When an α-In2Se3-structured In2S3 single layer (at -1% biaxial strain, uniform polarization reversal at fixed lattice) is calculated with LDA (remark: not checked against measurements; rough), the barrier out of a deeper well on the path is 98 meV per 5-atom cell.
We ran LDA on 1L α-In2Se3 (at -1% biaxial strain, uniform polarization reversal at fixed lattice) (remark: not checked against measurements; rough) and found that its barrier out of a deeper well on the path is 74 meV per 5-atom cell.